We ran RPBE on C diffusion along the coincidence interface of Cu(111) with Ti(0001) (matched at 4:3 surface cells, rotated by 30°, Ti strained by -0.6% and -0.6%) (remark: the same calculation in r2SCAN missed its lab check; an idealized interface) and found that its energy of the substitutional C above the most stable state of C there is 0.74 eV.

We ran rev-vdW-DF2 on r2SCAN+rVV10 geometries on one Ar atom in non-crystalline GeO₂ (at one cell's bottleneck, in a ring of 7 Ge and 7 O atoms, centred 1.51 Å from the nearest atom of the undisturbed glass, closest contact Ar to O 2.69 Å) (remark: not checked against measurements; a learned potential made the glass) and found that its barrier to permeation (highest point of the easiest path through the glass, relative to the free gas) is 1.69 eV and its barrier to diffusion (highest point of the easiest path through the glass, relative to the lowest site) is 1.94 eV.

We ran DD-r2SCAN on a Sc vacancy in cubic Sc₂O₃ (space group #206) (Sc site with O coordination number 6 and average bond distance 2.12 Å, supercell moment 1 μB for charge +2, 0 μB for charge +1) (remark: the same atoms are lower as another defect; the spin is unsure; may be a broken-symmetry spin state; such values missed their lab check) and found that its relaxation energy (charge +2, from the geometry of charge +1) is 1.24 eV, its Huang Rhys factor (charge +2, from the geometry of charge +1) is 25, its effective phonon energy (charge +2, along the +2/+1 configuration coordinate) is 44 meV, its relaxation energy (charge +1, from the geometry of charge +2) is 1.37 eV, its Huang Rhys factor (charge +1, from the geometry of charge +2) is 26 and its effective phonon energy (charge +1, along the +2/+1 configuration coordinate) is 49 meV.

When the gas-phase dissociation AlF₃(thf) → AlF₃ + THF (thf: tetrahydrofuran) is calculated with CCSD(T)//ωB97X-D3(BJ) (remark: not checked against measurements), the bond dissociation energy at 0 K is 1.68 eV.

When the oxidative addition reaction IrH(PF₃)₃ + SiH₂Cl₂ → IrH₂(SiHCl₂)(PF₃)₃ in the gas phase is calculated with ωB97X-D3(BJ), the reaction entropy at 298 K and 1 bar is -194.5 J/(mol K) and the zero-point contribution to the reaction enthalpy is 7.2 kJ/mol.

We ran HSE06 at r2SCAN's lattice on Ca on Ga's site next to Si on Ga's site in wurtzite GaN (space group P63mc) (charge 0, C1 symmetry, local vibrational mode: the highest of 9, mainly a stretch of N-Si) and found that its harmonic wavenumber is 882 cm-1.

We ran binary-encounter-Bethe (BEB) theory on G0W0 levels//ωB97X-D3(BJ) on gaseous Ir(CO)(N2) (name: carbonyl(dinitrogen)iridium) (remark: not checked against measurements) and found that its peak total electron-impact ionization cross section is 13.5 Å² and its electron energy at the peak of the ionization cross section is 78 eV.

When a substitutional Zn impurity at the Ga site neighboring a substitutional Fe impurity at the Ga site in β-Ga₂O₃ (charge 0, spin 2, on the Ga site with 4 O at a mean 1.84 Å and the Ga site with 6 O at a mean 2.00 Å, about C1 symmetry, nucleus: O with 3 Ga at 1.88 to 2.12 Å and 1 Fe at 1.99 Å, 1.99 Å from the atom with the most spin) is calculated with HSE06, the isotropic ¹⁷O hyperfine coupling a is -8.54 MHz, the axial ¹⁷O hyperfine coupling b (A∥ = a + 2b) is -1.30 MHz, the quadrupole coupling eQVzz/h of ¹⁷O is 2.27 MHz, the field-gradient asymmetry η is 0.86, the net spin on the atom (in its Voronoi cell) is 0.029 electrons and the net s spin on the atom (in its PAW sphere) is 0.004 electrons.

We ran r2SCAN on Pd migration by the vacancy mechanism in TiSi (space group Pnma) (on Ti's site, paired with a vacancy of Ti, axes b < c < a) (remark: this method missed its lab check) and found that its activation energy of diffusion at a fixed vacancy concentration is 2.81 eV.

When antipolar orthorhombic (Pbca) Hf0.5Zr0.5O2 with Sr on 6.25% of the cation sites and Ta on 12.5% of the cation sites (stress-free, one quasi-random Hf13Zr13Ta4Sr2O64 cell) is calculated with r2SCAN+rVV10 (remark: not checked against measurements), the energy relative to the polar Pca21 phase is -16.4 meV per formula unit.

When the band of the Si-O stretch of O bonded to Si and Sn (mixed with the Sn-O stretch of O bonded to Si and Sn; one mode per cell) at the reacting site after the step Sn-O-H* + HfCl4 → Sn-O-HfCl3* + HCl (earlier: SnCl4 binds at O-H and loses Cl as HCl, then H2O replaces the grafted group's Cl with OH, releasing HCl (three times)) on (101)-oriented alpha-cristobalite SiO₂ with 4.9 Q3 Si-OH surface sites per nm² (cell area 1.6 nm²) is calculated with r2SCAN+rVV10 (remark: the product may have lower forms), the mean length of the stretching bonds is 1.615 Å, the Cartesian force constant between the bond's two atoms (along the bond) is 26.7 eV/Å² and the share of the named motion in the band is 70 %.

When Zr on Al's site next to interstitial H in wurtzite AlN (space group P63mc) (charge -1, spin 1/2, about Cs symmetry, nucleus: Al with 4 N at 1.85 to 1.91 Å, 3.06 Å from the atom with the most spin) is calculated with DD-PBE0 on HSE06 geometries (remark: the isotropic part lacks core polarization), the isotropic ²⁷Al hyperfine coupling a is 27.3 MHz and the axial ²⁷Al hyperfine coupling b (A∥ = a + 2b) is 0.49 MHz.

When Ga-site B in the core of the 90° Ga-core Shockley partial in cubic GaAs (space group #216) (Burgers vector 1/6⟨112⟩, line along ⟨110⟩, glide plane (111), core structure: glide set, with the double-period reconstruction, one defect per 16.0 Å of line) is calculated with HSE06 on r2SCAN geometries (remark: the same calculation in r2SCAN missed its lab check in Si), the binding energy to the dislocation (positive if they attract, charge 0) is 0.48 eV.

When CH₂CHCH₂-precovered Ir(211) (2.2 CH₂CHCH₂ per nm²) with adsorbed Ir(CH₂CHCH₂)₃ (surface cell area 1.82 nm²) is calculated with rev-vdW-DF2 (remark: a rough estimate, and no saddle; the path's top lies elsewhere), the energy to press the molecule through the layer, relative to the gas is 0.86 eV.

We ran DD-PBE0 on HSE06 geometries on a substitutional Ru impurity at the Zr site in monoclinic ZrO₂ (charge +2, spin 1, about C1 symmetry, nucleus: Zr with 7 O at 2.04 to 2.27 Å, 3.45 Å from the atom with the most spin) (remark: the ground state is unsure) and found that its net spin on the atom (in its Voronoi cell) is 0.002 electrons.

When a C atom (bonded to H, 2 C and Ru, and to Ni of the surface) of intact adsorbed RuCp2 on bare NiSi (010) substrate (Pnma axes, b < a, c) (adsorption density 0.89 nm⁻²) is calculated with PBEsol ΔSCF on r2SCAN+rVV10 geometries (remark: its lab check passed, but had no case like this; the thin slab distorts; the surface is metastable, as it has a lower form; partly dissociated, with a bond stretched by over 18%), the core-level C 1s binding energy (from the Fermi level, calibrated to one measured line) is 284.80 eV.